Calculated properties

- Ca-Mg-Pd compound CaMgPd (Pnma): DFT (r2SCAN) reflectance (450 nm) 56 %, reflectance (550 nm) 69 %, reflectance (633 nm) 74 %, reflectance (650 nm) 74 %
- Ti-Ta-Ir compound Ti4TaIr5 (P4/mmm): DFT (r2SCAN) reflectance (450 nm) 58 %, reflectance (550 nm) 55 %, reflectance (633 nm) 53 %, reflectance (650 nm) 53 %
- Ir-Pd-Zn compound IrPd4Zn5 (P4/mmm): DFT (r2SCAN) reflectance (450 nm) 48 %, reflectance (550 nm) 56 %, reflectance (633 nm) 61 %, reflectance (650 nm) 61 %
- LaPdAl3 (Pnma): DFT (r2SCAN) reflectance (450 nm) 56 %, reflectance (550 nm) 54 %, reflectance (633 nm) 54 %, reflectance (650 nm) 55 %
- Pd14GaSn (P4/mmm): DFT (r2SCAN) reflectance (450 nm) 59 %, reflectance (550 nm) 63 %, reflectance (633 nm) 68 %, reflectance (650 nm) 68 %
- Zr-Be compound ZrBe2 (P6/mmm): DFT (r2SCAN) reflectance (450 nm) 36 %, reflectance (550 nm) 47 %, reflectance (633 nm) 59 %, reflectance (650 nm) 60 %
- Fe-Pt compound FePt2 (P-62m): DFT (r2SCAN) reflectance (450 nm) 56 %, reflectance (550 nm) 56 %, reflectance (633 nm) 60 %, reflectance (650 nm) 60 %
- SrRhO3 (Cmcm): DFT (r2SCAN) reflectance (450 nm) 30 %, reflectance (550 nm) 27 %, reflectance (633 nm) 27 %, reflectance (650 nm) 27 %
- magnesium iridium palladium silicide Mg2Ir3PdSi4 (P-4m2): DFT (r2SCAN) reflectance (450 nm) 58 %, reflectance (550 nm) 56 %, reflectance (633 nm) 59 %, reflectance (650 nm) 60 %
- Sr-Ni-Sn compound Sr2NiSn8 (P4/mmm): DFT (r2SCAN) reflectance (450 nm) 72 %, reflectance (550 nm) 76 %, reflectance (633 nm) 76 %, reflectance (650 nm) 76 %
- Fe-Co-Ni compound Fe3Co3Ni2 (Immm): DFT (r2SCAN) reflectance (450 nm) 55 %, reflectance (550 nm) 54 %, reflectance (633 nm) 56 %, reflectance (650 nm) 57 %
- Zr-Cu-Au-Ga compound Zr2CuAuGa2 (P3m1): DFT (r2SCAN) reflectance (450 nm) 49 %, reflectance (550 nm) 52 %, reflectance (633 nm) 53 %, reflectance (650 nm) 53 %
- Pd-Ga compound Pd8Ga (I4/mmm): DFT (r2SCAN) reflectance (450 nm) 61 %, reflectance (550 nm) 66 %, reflectance (633 nm) 70 %, reflectance (650 nm) 70 %
- vanadium boride VB3 (R-3m): DFT (r2SCAN) reflectance (450 nm) 47 %, reflectance (550 nm) 45 %, reflectance (633 nm) 52 %, reflectance (650 nm) 53 %
- Ca-Au-In-Ga compound CaAuInGa (Cmc21): DFT (r2SCAN) reflectance (450 nm) 59 %, reflectance (550 nm) 57 %, reflectance (633 nm) 56 %, reflectance (650 nm) 56 %
- Hf-Pd-Zn compound Hf2Pd3Zn (P4mm): DFT (r2SCAN) reflectance (450 nm) 42 %, reflectance (550 nm) 43 %, reflectance (633 nm) 42 %, reflectance (650 nm) 43 %
- FeCo2Ni9 (P4/mmm): DFT (r2SCAN) reflectance (450 nm) 66 %, reflectance (550 nm) 67 %, reflectance (633 nm) 68 %, reflectance (650 nm) 68 %
- Ba2Pd6BP (R-3m): DFT (r2SCAN) reflectance (450 nm) 42 %, reflectance (550 nm) 44 %, reflectance (633 nm) 52 %, reflectance (650 nm) 51 %
- La-Cu-Ga compound La2Cu3Ga (Imm2): DFT (r2SCAN) reflectance (450 nm) 50 %, reflectance (550 nm) 57 %, reflectance (633 nm) 61 %, reflectance (650 nm) 63 %
- Mg-Zn-In compound Mg6ZnIn2 (P-62m): DFT (r2SCAN) reflectance (450 nm) 82 %, reflectance (550 nm) 80 %, reflectance (633 nm) 80 %, reflectance (650 nm) 80 %
- La2Pd6B (R-3m): DFT (r2SCAN) reflectance (450 nm) 42 %, reflectance (550 nm) 50 %, reflectance (633 nm) 52 %, reflectance (650 nm) 51 %
- Ni-Cu-Zn compound NiCu4Zn4 (I4/mmm): DFT (r2SCAN) reflectance (450 nm) 52 %, reflectance (550 nm) 68 %, reflectance (633 nm) 73 %, reflectance (650 nm) 73 %
- barium cadmium germanide BaCd2Ge2 (I4/mmm): DFT (r2SCAN) reflectance (450 nm) 50 %, reflectance (550 nm) 51 %, reflectance (633 nm) 50 %, reflectance (650 nm) 51 %
- Cu-Sn compound Cu2Sn (Fd-3m): DFT (r2SCAN) reflectance (450 nm) 73 %, reflectance (550 nm) 74 %, reflectance (633 nm) 75 %, reflectance (650 nm) 75 %